Computed values

Task: estimate the r²SCANh result for hexagonal delafossite CuScO2.
Answer: ΔHf -2.6 eV atom⁻¹

Task: estimate the r²SCANh result for BaWO4 in P21/c.
Answer: ΔHf -2.8 eV atom⁻¹
Experiment gives BaWO4 (I41/a) a formation enthalpy of -1703 kJ/mol (298 K).

Task: estimate the r²SCAN result for CaHf2Ir3 in P4/mmm, #123.
Answer: ΔHf -0.9 eV atom⁻¹

Task: estimate the r²SCAN result for ScAu3 in Pmmn.
Answer: ΔHf -0.7 eV atom⁻¹

Task: estimate the HSE result for BaLa4Ti4O15 in P3c1, #158.
Answer: ΔHf -3.4 eV atom⁻¹

Task: estimate the r²SCAN result for HfCu4Ag in F-43m.
Answer: ΔHf -0.2 eV atom⁻¹

Q: What does r²SCAN give for BaTm2NiO5 in Pnma, #62?
A: The ΔHf is -3.1 eV atom⁻¹.

Task: estimate the r²SCAN result for YMn6Sn4Ge2 in P6/mmm.
Answer: ΔHf -0.2 eV atom⁻¹